Compound & Space group & System & Functional & Remark & Result \\
\hline
HfTaAl & Ima2 & on the lattice of HfTaGa & rev-vdW-DF2 & - & DOS near EF (about ±0.2 eV) 0.480 states/eV per atom \\
monoclinic calcium antimonide CaSb2 & P21/m, no. 11 & - & r2SCAN & - & volume per atom 29.5 Å^3/atom \\
tetragonal intermetallic ZrGaTl2 & I4/mmm, no. 139 & - & r²SCAN-L & - & DOS near EF (about ±0.2 eV) 0.332 states/eV per atom; average Fermi velocity 7.049 10⁵ m/s \\
orthorhombic InGa2P2Sb & Imm2, no. 44 & - & PET-OMAD-S (machine-learned potential) & without LO-TO splitting & ω_max(Γ) 328 1/cm \\